Computed values

monoclinic AlIn5P2As4 [Cm] | r²SCAN | lattice parameter along the a axis 18.37 Å | cell length b 4.220 Å | cell length c 8.443 Å
monoclinic potassium strontium thorium selenide K2SrThSe4 [P2/m], neutral O_i defect, 32-site supercell | HSE06 | calculated largest Eg near the Fermi energy 2.900 eV | calculated E_LUMO − E_HOMO 2.900 eV
cubic Cr-Al compound CrAl [Fd-3m], neutral v_Cr defect, 32-site supercell, μ_Cr at the Cr-rich limit | SevenNet-0 (machine-learned potential) | defect formation enthalpy ΔHf 1.14 eV
rhombohedral ordered Sc2CuGa0.5Al0.5 [R-3m], neutral v_Sc defect (14-fold site), 32-site supercell | optPBE-vdW | N(E) within ~0.4 eV of EF 0.771 states/eV per atom
rhombohedral lithium iron oxide LiFeO3 [R-3] | PBEsol+DMFT | max. long-lived d moment (PM state) 2.804 Bohr magnetons | largest unscreened (instantaneous) d-shell local moment 3.077 Bohr magnetons
orthorhombic Lu4S3O4 [Amm2] | r²SCAN | effective mass of electrons 0.34 m₀
tetragonal Sc-Sn-Bi compound Sc5SnBi4 [I4/m], Ag_Bi defect, 1 in every 12 substituted | HSE06 | energy of substitution 1.80 eV
Ca-Cu-Bi compound CaCuBi, (110)-oriented slab, ~9 Å thick, outermost Ca replaced by Ba | r²SCAN | N(E) within ~0.2 eV of EF 0.177 states/eV per atom
Cd2HgZn2S5 [Cm], (010) surface, 7.9 Å film | PBEsol | surface energy γ 0.39 J m⁻²
hexagonal aluminum carbide Al2C [P63/mmc], (11-20) facet, slab thickness = 9.3 Å | MS-B86bl (remark: doubtful: it includes the strain energy of another functional's geometry) | surface energy γ 1.63 J m⁻²
tetragonal Hf-Co-Al compound Hf2CoAl8 [P4/mmm], neutral v_Al defect (site 3 of 3), 33-atom cell, μi = μi(pure element) | PET-MAD-S 1.6 (machine-learned potential) | defect formation enthalpy ΔHf 2.08 eV
tetragonal ordered Fe2CoSn0.5Si0.5 [P-4m2], Mn_Fe defect (13-fold site), 1 in every 16 substituted | r²SCAN | energy of substitution -0.08 eV
tetragonal Sr-Mg-Ag compound SrMg2Ag4 [I4/mmm], (100) facet, slab thickness = 14.3 Å | HSE06 (remark: doubtful: it includes the strain energy of another functional's geometry) | surface energy γ 0.86 J m⁻²
orthorhombic HfSiC2 [Pmc21], neutral v_Si defect, 32-site supercell | CAM-B3LYP | calculated largest Eg near the Fermi energy 3.712 eV | calculated E_LUMO − E_HOMO 3.712 eV
tetragonal Mo4PrLaSi4C2 [I4/mmm] | v2-sregTM | N(E) within ~0.4 eV of EF 0.510 states/eV per atom
hexagonal Sc-Au compound ScAu5 [P-62m], Cd_Au defect (next to 10 Au and 2 Sc), 1 in every 30 substituted | r²SCAN | energy of substitution -0.31 eV
tetragonal Cr-Ni-Ga compound CrNi14Ga [P4/mmm], neutral v_Ni defect (site 2 of 5), 32-site supercell | PBEsol | N(E) within ~0.4 eV of EF 1.414 states/eV per atom | spin polarisation of the electronic states near the Fermi level -26.64 % | net spin magnetization integrated over the cell 11.46 Bohr magnetons | largest on-site spin moment 0.796 Bohr magnetons
cubic Nb-Co-Al compound NbCo4Al [F-43m] | PBEsol | lattice parameter along the a axis 6.556 Å
SnGeTe3, Al_Ge defect in a sheet, 1 in every 6 substituted | PBEsol | energy of substitution -0.46 eV
tetragonal ordered HfPt6Al0.5Ga0.5 [I4/mmm] | rev-vdW-DF2 | N(E) within ~0.4 eV of EF 0.485 states/eV per atom
orthorhombic ordered Bi2S1.5Se1.5 [Pmc21], (010) facet, slab thickness = 11.5 Å | PBEsol | calculated lowest direct band-gap energy E_dir 1.471 eV
δ-Al3Pd2 [P-3m1] | AM05 | N(E) within ~0.4 eV of EF 0.240 states/eV per atom
tetragonal NiCaAsN [P4/nmm], (100) facet, slab thickness = 7.3 Å | r²SCAN | N(E) within ~0.2 eV of EF 0.491 states/eV per atom
MgLa2Sn9 [P4/mmm], neutral La vacancy, 24-atom cell | r²SCAN | average displacement of first-nearest-neighbor atoms away from the defect site -0.158 Å | maximum displacement of a host atom from its unrelaxed position 0.435 Å
rhombohedral sodium praseodymium sulfide NaPrS2 [R-3m], (11-20) facet, slab thickness = 4.1 Å | r2SCAN+rVV10 (remark: doubtful: it includes the strain energy of another functional's geometry) | surface energy γ 0.63 J m⁻²
hexagonal Sc-Ag-Ga compound ScAgGa [P-62m] | HSE06 (remark: doubtful: it includes the strain energy of another functional's geometry) | E_form -0.44 eV per atom
BaCuSn [C2/m], (010) surface, 4.4 Å film | PBEsol | N(E) within ~0.2 eV of EF 0.646 states/eV per atom
BaSi4O9 [P-6c2], Ir substituting for Si (4-fold site), 1 in 8 | PBEsol | net spin magnetization integrated over the cell 1 Bohr magnetons | largest on-site spin moment 0.376 Bohr magnetons
tetragonal Al2CoRh2MnTi2 [P-4m2], Fe_Co defect, 1 in every 4 substituted | HSE06 | energy of substitution 1.03 eV
cubic V-Mn-Fe-Co compound VMnFeCo [F-43m] | PBEsol (remark: doubtful) | calculated electronic band gap 0.00 eV
hexagonal Y-Rh-In compound Y6RhIn2 [P-62m] | r2SCAN+SOC | N(E) within ~0.4 eV of EF 1.236 states/eV per atom
trigonal ordered PtS0.75Te1.25 [P3m1], I_Te defect (site 2 of 5), 1 in every 20 substituted | rVV10 | N(E) within ~0.4 eV of EF 0.404 states/eV per atom